compound & case & functional & remark & E$_{ads}$ − E$_{ads}$(clean surface), positive if weaker [eV] \\
\hline
MoO2(acac)2 adsorbed on Mo(110) precovered with 3.4 C2H5 per nm² & 1.75 nm² cell, acac: acetylacetonate & rev-vdW-DF2 & this method missed its lab check on clean surfaces; an adsorbed state may be short-lived & 0.96 \\
O* on Ru(0001) with 5.0 pre-adsorbed O* per nm² & 1.59 nm² of surface per periodic cell & optB88-vdW//rev-vdW-DF2 & the same calculation in rev-vdW-DF2 missed its lab check on clean surfaces; the clean surface's cell may differ in width & 0.58 \\
Rh(acac)2 on Rh(111) with 15.9 preadsorbed Si atoms per nm² & 1.57 nm² cell, acac: acetylacetonate & r²SCAN+rVV10//rev-vdW-DF2 & the same calculation in rev-vdW-DF2 missed its lab check on clean surfaces; the slab's lower magnetic state isn't used; it binds differently on the clean surface & -0.98 \\
Al(CH3CH(CH2)CH3)3 adsorbed on Al/Ni-terminated NiAl(110) precovered with 12.2 Al per nm² & 1.64 nm² cell & optB88-vdW//rev-vdW-DF2 & the same calculation in rev-vdW-DF2 missed its lab check on clean surfaces; an adsorbed state may be short-lived & 0.08 \\
PF$_{3}$ adsorbed on Ir(111) with a precoverage of 5.6 CO nm⁻² & 1.61 nm² of surface per periodic cell & RPBE//rev-vdW-DF2 & the same calculation in rev-vdW-DF2 missed its lab check on clean surfaces; the clean surface's cell may differ in width & 0.32 \\
SiH$_{4}$ on the Ni/Si-terminated (111) facet of NiSi after preadsorption of 1.3 Cp rings per nm² & 1.54 nm² of surface per periodic cell & RPBE//rev-vdW-DF2 & the same calculation in rev-vdW-DF2 missed its lab check on clean surfaces; an adsorbed state may be short-lived; the clean surface's cell may differ in width & -0.01 \\